LAK run on B4 N3 P1 (Cm, #8) finished: calculated direct band gap = 1.641 eV
GGA-PBEsol run on S1 Te8 (C2, #5) finished: calculated direct band gap = 0.183 eV